Computed values

[r²SCAN] Ca₃Ag₃P in Cmcm: states at the Fermi level = 0.31 per eV per atom
[r²SCAN] TaAuAl2 in P4/mmm: states at the Fermi level = 0.32 per eV per atom